Calculations on the gas-phase dissociation SnMe(NH2)⁺ → Sn(NH2)⁺ + CH3 with ωB97M-V//ωB97X-D3(BJ) (remark: not checked against measurements) yield a dissociation energy at 0 K of 1.05 eV.
Calculations on the gas-phase dissociation GaMe(nPr)⁺ → GaMe + nPr⁺ (rearranged) with ωB97M-V//ωB97X-D3(BJ) (remark: not checked against measurements) yield a dissociation energy at 0 K of 2.55 eV.
With ωB97M-V//ωB97X-D3(BJ), we obtain for the gas-phase reaction ClO$_{3}$F⁻ → ClO$_{2}$F + O⁻ (remark: not checked against measurements) a dissociation energy at 0 K of 3.33 eV.
With ωB97M-V//ωB97X-D3(BJ), we obtain for removal of one neutral chlorine atom from gaseous IrCl3⁻ to leave IrCl2⁻ (remark: not checked against measurements; a ground state's spin is unsure) a dissociation energy at 0 K of 2.85 eV.
With ωB97M-V//ωB97X-D3(BJ), we obtain for the reaction PtH⁺(g) → Pt⁺(g) + H(g) (remark: not checked against measurements; includes a large, rough spin-orbit shift; spin-contaminated; the ion may have a lower form) a dissociation energy at 0 K of 2.78 eV.
With ωB97M-V//ωB97X-D3(BJ), we obtain for the gas-phase release of a singly charged fluorine cation from TaF$_{3}$Cl⁺ to form TaF$_{2}$Cl (remark: not checked against measurements) a dissociation energy at 0 K of 15.60 eV.
Calculations on cleavage of free AlCl2(OH2)⁺ into AlCl2 and H2O with the charge remaining on AlCl2 with ωB97M-V//ωB97X-D3(BJ) (remark: not checked against measurements) yield a dissociation energy at 0 K of 2.35 eV.
Calculations on the gas-phase dissociation Mo(EtCp)2⁺ → Mo(EtCp)⁺ (rearranged) + EtCp with ωB97M-V//ωB97X-D3(BJ) (remark: not checked against measurements) yield a dissociation energy at 0 K of 5.39 eV.
With ωB97M-V//ωB97X-D3(BJ), we obtain for the gas-phase dissociation BCl2(dmp)⁺ → BCl(dmp) + Cl⁺ (dmp: 3-dimethylaminopropyl) (remark: not checked against measurements) a dissociation energy at 0 K of 9.38 eV.
Calculations on the gas-phase dissociation SiH2(vinyl)⁺ → SiH2⁺ + C2H3 with ωB97M-V//ωB97X-D3(BJ) (remark: not checked against measurements) yield a dissociation energy at 0 K of 5.11 eV.
Calculations on the reaction GeH$_{2}$(GeH$_{3}$)⁺(g) → GeH$_{2}$(g) + GeH$_{3}$⁺(g) with ωB97M-V//ωB97X-D3(BJ) (remark: not checked against measurements) yield a dissociation energy at 0 K of 2.34 eV.
With ωB97M-V//ωB97X-D3(BJ), we obtain for the gas-phase dissociation dmae⁻ → (CH3)2NCH2CHO + H⁻ (parent molecule: 2-dimethylaminoethoxyl radical) (remark: not checked against measurements) a dissociation energy at 0 K of 1.74 eV.
With ωB97M-V//ωB97X-D3(BJ), we obtain for the gas-phase dissociation CuH(hfac)⁻ → Cu(hfac) + H⁻ (hfac: hexafluoroacetylacetonato) (remark: not checked against measurements; the double hybrid and the other functionals disagree) a dissociation energy at 0 K of 3.87 eV.
Calculations on the reaction RuS⁺(g) → Ru⁺(g) + S(g) with ωB97M-V//ωB97X-D3(BJ) (remark: not checked against measurements; unsure, as CCSD(T) disagrees; includes a large, rough spin-orbit shift; a ground state's spin is unsure; an atom's spin-orbit lowering may be too small) yield a dissociation energy at 0 K of 2.46 eV.
With ωB97M-V//ωB97X-D3(BJ), we obtain for the gas-phase dissociation GeMe3(OSiMe3)⁺ → GeMe2(OSiMe3)⁺ + CH3 (remark: not checked against measurements) a dissociation energy at 0 K of 0.80 eV.
Calculations on the gas-phase dissociation ZrCpF3⁻ → ZrCpF2⁻ + F with ωB97M-V//ωB97X-D3(BJ) (remark: not checked against measurements) yield a dissociation energy at 0 K of 6.19 eV.
Calculations on the gas-phase dissociation SiF2(NMe2)⁻ → SiF2 + NMe2⁻ with ωB97M-V//ωB97X-D3(BJ) (remark: not checked against measurements) yield a dissociation energy at 0 K of 3.27 eV.
Calculations on the gas-phase dissociation WO2(OH)(OtBu)⁻ → WO2(OtBu) + OH⁻ with ωB97M-V//ωB97X-D3(BJ) (remark: not checked against measurements) yield a dissociation energy at 0 K of 4.40 eV.
With ωB97M-V//ωB97X-D3(BJ), we obtain for the TiBr$_{3}$⁻ + Cl dissociation channel of isolated TiClBr$_{3}$⁻ (remark: not checked against measurements; unsure, as CCSD(T) disagrees) a dissociation energy at 0 K of 4.40 eV.
With ωB97M-V//ωB97X-D3(BJ), we obtain for the gas-phase dissociation GaBr3(NHMe2)⁻ → GaBr3⁻ + HNMe2 (remark: not checked against measurements) a dissociation energy at 0 K of 0.42 eV.
With ωB97M-V//ωB97X-D3(BJ), we obtain for removal of a neutral NH$_{2}$ fragment from RuF(NH$_{2}$)⁺ in vacuum to leave RuF⁺ (remark: not checked against measurements) a dissociation energy at 0 K of 2.81 eV.
Calculations on the gas-phase dissociation MoCl2(OH)⁺ → MoCl2⁺ + OH with ωB97M-V//ωB97X-D3(BJ) (remark: not checked against measurements) yield a dissociation energy at 0 K of 4.43 eV.
Calculations on the gas-phase dissociation SnMeF⁻ → SnF⁻ + CH3 with ωB97M-V//ωB97X-D3(BJ) (remark: not checked against measurements) yield a dissociation energy at 0 K of 2.26 eV.
Calculations on the gas-phase dissociation nPrSH⁻ (in loosely held pieces) → C2H5⁻ + CH2SH (parent molecule: 1-propanethiol) with ωB97M-V//ωB97X-D3(BJ) (remark: not checked against measurements; the ion is at best metastable) yield a dissociation energy at 0 K of 3.06 eV.